CaAgZnSi2 [C2] was studied in SevenNet-l3i5 (machine-learned potential), where its polycrystalline transverse sound velocity equals 2.350 km s⁻¹ and its Debye temperature (elastic) equals 295.8 K.
Mn2FePt2CoAl2 [P-4m2] was studied in DFT (PBEsol), where its polycrystalline transverse sound velocity equals 2.655 km s⁻¹ and its Debye temperature (elastic) equals 379.3 K.
TiTa2Mo [Immm] was studied in r2SCAN meta-GGA, where its polycrystalline transverse sound velocity equals 2.440 km s⁻¹ and its Debye temperature (elastic) equals 315.7 K.
Sc3Mn2Ag [P4/mmm] was studied in DFT (PBEsol), where its polycrystalline transverse sound velocity equals 2.545 km s⁻¹ and its Debye temperature (elastic) equals 330.4 K.
Mn2GeSe4 [I-42m] was studied in r2SCAN meta-GGA (remark: doubtful: it relaxed to a cell whose proportions differ from the given one's by over 8%), where its polycrystalline transverse sound velocity equals 1.729 km s⁻¹ and its Debye temperature (elastic) equals 193.5 K.
Y2CoNi [P4/mmm] was studied in HSE06 hybrid DFT, where its polycrystalline transverse sound velocity equals 2.729 km s⁻¹ and its Debye temperature (elastic) equals 329.6 K.
Within DFT-LDA, Li2YScSe4 [P2/m] is found to have a polycrystalline transverse sound velocity of 2.736 km s⁻¹ and a Debye temperature (elastic) of 330.7 K.
Cu2Cr3SbS8 [R-3m] was studied in r2SCAN meta-GGA, where its polycrystalline transverse sound velocity equals 3.233 km s⁻¹ and its Debye temperature (elastic) equals 409.7 K.